{"compound": "zabuyelite (lithium carbonate)", "system": "(001) face", "method": "r²SCAN+rVV10", "ionization energy [eV]": 6.42}
{"compound": "Hf3TaO", "space_group": "Pm-3m", "method": "r2SCAN meta-GGA", "density [g/cm³]": 13.93, "energy above competing phases [meV/atom]": 94, "cohesive energy [eV/atom]": 7.06, "states at Fermi level [per eV per atom]": 0.43}
{"compound": "MgHg4Te5", "space_group": "I-4m2", "system": "Zn_i", "method": "r²SCAN+rVV10", "remark": "with one Hg atom pushed out of its site", "volume that one added Zn atom takes up [Å³]": 11.7}
{"compound": "wakefieldite (yttrium orthovanadate)", "method": "a learned potential, on slabs that it relaxed and DFT didn't", "mean surface energy of the equilibrium shape, from slabs that a learned potential relaxed and DFT didn't [J/m²]": 0.90, "share of the equilibrium shape on its main form of face, from slabs that a learned potential relaxed and DFT didn't [%]": 62, "flatness of the equilibrium shape, from slabs that a learned potential relaxed and DFT didn't": 1, "elongation of the equilibrium shape, from slabs that a learned potential relaxed and DFT didn't": 1.7, "sphericity of the equilibrium shape, from slabs that a learned potential relaxed and DFT didn't": 0.85}
{"compound": "Ba3Zr2O7", "space_group": "I4/mmm", "method": "SCAN", "net magnetic moment [μB/atom]": 0.00}
{"compound": "ZrPd5Si", "space_group": "P4/mmm", "method": "RPBE", "adsorption energy of OH by RPBE [eV]": -0.93, "adsorption energy of H less that of OH by RPBE [eV]": 0.63}
{"compound": "Na2HgSiTe4", "space_group": "I-4", "method": "r²SCAN+rVV10", "density [g/cm³]": 4.75, "energy above competing phases [meV/atom]": 55, "cohesive energy [eV/atom]": 2.72}
{"compound": "TlInTe", "space_group": "P3m1", "method": "r²SCAN+rVV10", "theoretical band gap [eV]": 0.00}
{"compound": "BaMn2Ge2", "space_group": "I4/mmm", "method": "r2SCAN meta-GGA", "density [g/cm³]": 5.94, "energy above competing phases [meV/atom]": -60, "cohesive energy [eV/atom]": 3.74, "states at Fermi level [per eV per atom]": 0.18}
{"compound": "Ba2BiInS5", "space_group": "Cmc2_1", "method": "r²SCAN+rVV10", "lowest optical vibration at Γ [cm⁻¹]": 37, "highest vibration at Γ, with the longitudinal shift [cm⁻¹]": 347}
{"compound": "YPtAs", "space_group": "P6_3/mmc", "method": "r2SCAN meta-GGA", "bulk modulus [GPa]": 122}
{"compound": "Cu4Al7GeO16", "space_group": "P2/m", "method": "r²SCAN+U", "remark": "the magnetic order is undecided", "net magnetic moment [μB/atom]": 0.00}
{"compound": "Cs24Cr7MoO28", "space_group": "P1", "method": "HSE06 hybrid DFT", "remark": "the magnetic order is undecided", "net magnetic moment [μB/atom]": 0.00}
{"compound": "PdGeS3", "space_group": "C2/m", "method": "r2SCAN meta-GGA", "electronic permittivity by r2SCAN": 7.20}
{"compound": "K2ZnTe2", "space_group": "Ibam", "method": "derived from HSE06, and from the study of self-trapping (r²SCAN, with the carrier's self-interaction removed), with any spin-orbit correction", "theoretical band gap, with any spin-orbit shift, less the depth of the self-trapped hole's level [eV]": 2.04}
{"compound": "ZrTaN2", "space_group": "P4/mmm", "method": "r²SCAN+rVV10", "volume [Å³/atom]": 11.2}
{"compound": "Gd2WO6", "space_group": "P212121", "method": "HSE06 hybrid DFT", "theoretical least direct gap [eV]": 4.95}
{"compound": "AgHg2GaS4", "space_group": "I-42m", "system": "(001) face", "method": "r²SCAN+rVV10", "ionization energy [eV]": 5.70}
{"compound": "L21 Cu2HfAl", "system": "(110) face", "method": "r2SCAN meta-GGA", "remark": "on (110), next to Cu and Hf", "barrier to splitting adsorbed N2 in r2SCAN [eV]": 0.78, "transition-state energy for splitting N2 in r2SCAN [eV]": -0.612}
{"compound": "Mg4Al", "space_group": "Immm", "method": "r²SCAN+rVV10", "theoretical band gap [eV]": 0.00}
{"compound": "ScTi4N6", "space_group": "Cmcm", "system": "(130) face", "method": "BEEF-vdW, on RPBE's structures", "adsorption energy of O by BEEF-vdW [eV]": -0.15}
{"compound": "Dy3InSe2", "space_group": "P-3m1", "method": "HSE06 hybrid DFT", "remark": "4f levels left out", "theoretical band gap [eV]": 0.00}
{"compound": "Hf4N3", "space_group": "C2/m", "system": "(201) face", "method": "r2SCAN meta-GGA", "work function [eV]": 3.41}
{"compound": "FePdSb6", "space_group": "C2/m", "method": "r2SCAN meta-GGA", "volume [Å³/atom]": 24.7}
{"compound": "ZnInGaO4", "space_group": "R3m", "experiment": "ZnInGaO4 (amorphous): density 5.9 g/cm³ (film, X-ray reflectivity)", "method": "r2SCAN meta-GGA", "density [g/cm³]": 6.39, "energy above competing phases [meV/atom]": 21}
{"compound": "SrTeO4 (strontium tellurate)", "space_group": "Pbcn", "method": "r²SCAN+rVV10", "theoretical least direct gap [eV]": 3.20}
{"compound": "Ca3Ga3NbSi2O14", "space_group": "P321", "method": "HSE06, of the electrons alone, at long wavelengths", "refractive index": 1.787, "birefringence": 0.071}
{"compound": "Co21Ge2B6", "space_group": "Fm-3m", "method": "r2SCAN meta-GGA", "elongation of the equilibrium shape": 1, "flatness of the equilibrium shape": 1, "mean surface energy of the equilibrium shape [J/m²]": 2.271, "formation energy of a 5 nm particle [eV per atom]": 0.066, "sphericity of the equilibrium shape": 0.95}
{"compound": "Mo3S4", "space_group": "R-3", "system": "(10-11) surface", "method": "the study of adsorption in BEEF-vdW (on RPBE's structures)", "spread of the adsorption energy of H over BEEF-vdW's ensemble [eV]": 0.11, "spread of the adsorption energy of CO over BEEF-vdW's ensemble [eV]": 0.13, "spread of the adsorption energy of H less that of CO over BEEF-vdW's ensemble [eV]": 0.17}
{"compound": "Ta2W", "space_group": "I4/mmm", "method": "r2SCAN meta-GGA", "formation energy [eV/atom]": -0.08}
{"compound": "Y4O4S3", "space_group": "Amm2", "method": "HSE06 hybrid DFT", "least vertical distance from the electrons' band to the next, near its edge, in HSE06, up to 5 eV [eV]": 0.89}
{"compound": "Nb2B3", "space_group": "Cmcm", "method": "r²SCAN+rVV10", "net magnetic moment [μB/atom]": 0.00}